Ni4ZnAl3 [No. 123]
functional: DFT-r2SCAN
ħω_p: 6.22 eV
Fermi-surface rms average of vF: 6.32 ×10⁵ m/s
ρ0λ product: 8.30 ×10⁻¹⁶ Ω m²
smallest principal plasma frequency: 5.62 eV
max. plasma freq.: 6.51 eV
ρλ along the most favorable axis: 7.50 ×10⁻¹⁶ Ω m²